DFT results

According to LDA, tetragonal Ru5CrSi4 (101) in P4/mmm (film 8.5 angstroms in thickness) (remark: not the ground state) has a density of states within about 0.2 eV of the Fermi level of 0.731 states/eV per atom and a largest spin moment on one atom of 2.135 μB.
At the HSE level, a neutral As vacancy defect (site 2 of 3) in tetragonal Ga4InAs5 in I-4m2 (cell size N_atoms = 30) shows a computed widest gap near the Fermi level of 0.501 eV and a computed gap between filled and empty levels of 0.000 eV. As measured, Ga0.8In0.2As (alloy, F-43m) has a band gap of 1.13 eV (film, 300 K, direct; epitaxial single crystal on (100) GaAs, n = 1e17-1e18 cm-3, electroreflectance).